Calculated properties

When SrPt(PO4)2 in C2/m is calculated with r2SCAN, the K/G is 1.80, the speed of sound (longitudinal) is 5.20 km/s, the transverse elastic wave velocity vt is 2.94 km/s, the average speed of sound is 3.27 km/s, the TD is 417 K and the κ_min is 1.1 W m-1 K-1.

When cubic GaAuHf6 in Pm-3, no. 200 is calculated with r2SCAN (remark: metallic, and in good metals electrons carry most of the heat), the K/G is 1.79, the speed of sound (longitudinal) is 3.94 km/s, the transverse elastic wave velocity vt is 2.23 km/s, the average speed of sound is 2.48 km/s, the TD is 272 K and the κ_min is 0.63 W m-1 K-1.

When orthorhombic In5Pd6Mg in Cmmm, no. 65 is calculated with r2SCAN (remark: metallic, and in good metals electrons carry most of the heat), the K/G is 3.46, the speed of sound (longitudinal) is 4.24 km/s, the transverse elastic wave velocity vt is 1.93 km/s, the average speed of sound is 2.18 km/s, the TD is 252 K and the κ_min is 0.68 W m-1 K-1.

We ran r2SCAN on tetragonal Cu8SrP4 in I4/m, no. 87 (remark: metallic, and in good metals electrons carry most of the heat) and found that its K/G is 3.06, its speed of sound (longitudinal) is 4.84 km/s, its transverse elastic wave velocity vt is 2.31 km/s, its average speed of sound is 2.60 km/s, its TD is 315 K and its κ_min is 0.87 W m-1 K-1.

We ran r2SCAN on tetragonal Ir2LaGe in I4_1/amd, no. 141 (remark: metallic, and in good metals electrons carry most of the heat) and found that its K/G is 2.63, its speed of sound (longitudinal) is 4.38 km/s, its transverse elastic wave velocity vt is 2.20 km/s, its average speed of sound is 2.47 km/s, its TD is 272 K and its κ_min is 0.67 W m-1 K-1.

We ran r2SCAN+U on monoclinic MoZrCa2O6 in P2_1/c, no. 14 and found that its K/G is 1.94, its speed of sound (longitudinal) is 7.70 km/s, its transverse elastic wave velocity vt is 4.26 km/s, its average speed of sound is 4.74 km/s, its TD is 609 K and its κ_min is 1.7 W m-1 K-1.

When Ti2FeCoSb2 in R3m is calculated with r2SCAN (remark: metallic, and in good metals electrons carry most of the heat), the K/G is 1.80, the speed of sound (longitudinal) is 5.55 km/s, the transverse elastic wave velocity vt is 3.13 km/s, the average speed of sound is 3.49 km/s, the TD is 402 K and the κ_min is 0.98 W m-1 K-1.

We ran r2SCAN+rVV10 on AsTeS2 in P1 and found that its K/G is 1.59, its speed of sound (longitudinal) is 1.99 km/s, its transverse elastic wave velocity vt is 1.16 km/s, its average speed of sound is 1.29 km/s, its TD is 125 K and its κ_min is 0.25 W m-1 K-1.

When monoclinic Pr2SbO5F in P2_1/c, no. 14 is calculated with r2SCAN, the K/G is 2.37, the speed of sound (longitudinal) is 5.85 km/s, the transverse elastic wave velocity vt is 3.04 km/s, the average speed of sound is 3.40 km/s, the TD is 428 K and the κ_min is 1.2 W m-1 K-1.

We ran r2SCAN on rhombohedral AlAu4Cu2Y in R-3m, no. 166 (remark: metallic, and in good metals electrons carry most of the heat) and found that its K/G is 4.42, its speed of sound (longitudinal) is 3.47 km/s, its transverse elastic wave velocity vt is 1.45 km/s, its average speed of sound is 1.63 km/s, its TD is 188 K and its κ_min is 0.53 W m-1 K-1.

We ran r2SCAN on Y5Co4 in C2/m (remark: metallic, and in good metals electrons carry most of the heat) and found that its K/G is 3.05, its speed of sound (longitudinal) is 3.89 km/s, its transverse elastic wave velocity vt is 1.86 km/s, its average speed of sound is 2.09 km/s, its TD is 222 K and its κ_min is 0.54 W m-1 K-1.

We ran r2SCAN on La2RhIrIn4 in Amm2 (remark: metallic, and in good metals electrons carry most of the heat) and found that its K/G is 3.07, its speed of sound (longitudinal) is 3.66 km/s, its transverse elastic wave velocity vt is 1.75 km/s, its average speed of sound is 1.96 km/s, its TD is 205 K and its κ_min is 0.49 W m-1 K-1.